DFT results

Y2CrAuC (P4/mmm); r²SCAN; volume magnetization μ_0M 0.31 T; spin polarisation at the Fermi level 24 %
Sc2Ni3Rh3 (Pmmm); r²SCAN; volume magnetization μ_0M 0.27 T; spin polarisation at the Fermi level -26 %
NaPb₂PuO₆ (No. 146); r²SCAN+U; volume magnetization μ_0M 0.077 T
TiCo₂Ir (No. 123); r²SCAN; volume magnetization μ_0M 0.64 T; spin polarisation at the Fermi level -78 %
Y₂Ta₄Co₃C₃ (No. 15); r²SCAN; volume magnetization μ_0M 0.088 T; spin polarisation at the Fermi level 23 %
BaPtPbH₂ (No. 194); r²SCAN; volume magnetization μ_0M 0.077 T; spin polarisation at the Fermi level 18 %
K4LaPu3O12 (I4/mmm); r²SCAN; volume magnetization μ_0M 0.18 T
Pu2AsCl2 (P-3m1); r²SCAN+rVV10; volume magnetization μ_0M 0.94 T; spin polarisation at the Fermi level 100 %
LaCeAg₂Sb₄ (No. 99); r²SCAN+rVV10; volume magnetization μ_0M 0.043 T; spin polarisation at the Fermi level 43 %
Ti2VIr2CuAl2 (P-4m2); r²SCAN; volume magnetization μ_0M 0.22 T; spin polarisation at the Fermi level 28 %
BaLaBi (I4/mmm); r²SCAN+rVV10; volume magnetization μ_0M 0.082 T; spin polarisation at the Fermi level 45 %
Rb2Mn(SO4)2·6H2O (P21/c); r²SCAN+U; volume magnetization μ_0M 0.17 T
Y₃Fe₇B₂ (No. 194); r²SCAN; volume magnetization μ_0M 0.91 T; spin polarisation at the Fermi level -7 %
SrNiTi(PO₄)₃ (No. 146); r²SCAN+U; volume magnetization μ_0M 0.052 T
Rb₂Ni(SO₄)₂·6H₂O Tutton salt; r²SCAN+U; volume magnetization μ_0M 0.069 T
AgNpCl₆ (No. 148); r²SCAN+rVV10; volume magnetization μ_0M 0.11 T
Ba2IrGa (R3m); r²SCAN+rVV10; volume magnetization μ_0M 0.033 T; spin polarisation at the Fermi level 8 %
Sr₂Eu₂Sb₂O (No. 139); r²SCAN+rVV10; volume magnetization μ_0M 0.80 T; spin polarisation at the Fermi level 95 %
Cr₃S₄ (No. 227); r²SCAN; volume magnetization μ_0M 0.92 T; spin polarisation at the Fermi level 100 %
TlTiSnCl₆ (No. 15); r²SCAN+U+rVV10; volume magnetization μ_0M 0.045 T
Ti₅NbCo₄ (No. 123); r²SCAN; volume magnetization μ_0M 0.29 T; spin polarisation at the Fermi level 30 %
K₃Sr₃OsO₈ (No. 166); r²SCAN; volume magnetization μ_0M 0.043 T; spin polarisation at the Fermi level 100 %
Rb₃LaPu₂Se₆ (No. 12); r²SCAN+rVV10; volume magnetization μ_0M 0.30 T
ZrMnAl (Imma); r²SCAN; volume magnetization μ_0M 0.53 T; spin polarisation at the Fermi level -25 %
CuHgZnF₆ (No. 15); r²SCAN+U; volume magnetization μ_0M 0.097 T
sillenite Bi₁₂ZnO₂₀; r²SCAN; volume magnetization μ_0M 0.035 T; spin polarisation at the Fermi level -56 %
Sr₂ZrVO₆ (No. 14); r²SCAN+U; volume magnetization μ_0M 0.092 T
Eu(OH)₃ (No. 176); r²SCAN; volume magnetization μ_0M 1.10 T
Y₄ZrCu₅ (No. 123); r²SCAN; volume magnetization μ_0M 0.038 T; spin polarisation at the Fermi level 11 %
Rb5OsO6 (C2/m); r²SCAN; volume magnetization μ_0M 0.051 T
YSc₂Te₄ (No. 63); r²SCAN+rVV10; volume magnetization μ_0M 0.014 T; spin polarisation at the Fermi level 29 %
V₇S₈ (No. 2); r²SCAN; volume magnetization μ_0M 0.14 T; spin polarisation at the Fermi level -2 %